First-principles data

An O atom (bonded to 2 In, 1 Ga and 1 Zn; 3.78 Å from the defect) at interstitial H (charge +1; as a hydroxyl; nearest metals Zn at 2.2 Å, Ga at 2.4 Å, In at 2.7 Å, Ga at 2.8 Å and In at 2.9 Å) in non-crystalline InGaZnO<sub>4</sub> was studied in LAK on r2SCAN geometries (remark: such values missed their lab check; a learned potential made the glass), where its quadrupole coupling C_Q of ¹⁷O equals -2.89 MHz.